{"formula": "amorphous InGaZnO4 of low density (5.53 g/cm³)", "case": "O atom (bonded to 1 Ga and 3 Zn; 3.80 Å from the defect) at an O vacancy (charge 0; the missing O was bonded to 1 In, 1 Ga and 1 Zn; nearest metals Zn at 2.2 Å, In at 2.2 Å, Ga at 2.6 Å, Zn at 3.2 Å and Zn at 3.3 Å)", "xc": "LAK on r2SCAN geometries", "remark": "such values missed their lab check; a learned potential made the glass; it may ionize in a larger cell", "C_Q(¹⁷O) [MHz]": 1.41}
{"formula": "indium gallium oxide (amorphous, 1 In per 5 Ga)", "case": "O atom (bonded to 1 In and 3 Ga at 1.85 to 2.29 Å), pristine, quenched model 2", "xc": "r2SCAN with semicore states", "remark": "such values missed their lab check; a learned potential made the glass", "C_Q(¹⁷O) [MHz]": -4.02}
{"formula": "In2O3 with an amorphous structure", "case": "O atom (bonded to 4 In at 2.10 to 2.38 Å), pristine, quenched model 4", "xc": "r2SCAN with semicore states", "remark": "such values missed their lab check; a learned potential made the glass", "C_Q(¹⁷O) [MHz]": -1.38}
{"formula": "indium gallium oxide (amorphous, 1 In per 1 Ga)", "case": "O atom (bonded to 2 In and 1 Ga at 1.85 to 2.15 Å) (the lower in coupling of 2 such), pristine, quenched model 4", "xc": "r2SCAN meta-GGA", "remark": "such values missed their lab check; a learned potential made the glass", "C_Q(¹⁷O) [MHz]": 3.83, "asymmetry parameter of the nuclear quadrupole interaction": 0.08}